Computed values

Calculations on SrGeSe<sub>2</sub> (space group No. 26) with r2SCAN+rVV10 yield a density ρ of 5.12 g/cm^3, an energy above the lowest-energy combination of other phases of 42 meV per atom and an atomisation energy per atom of 4.15 eV per atom.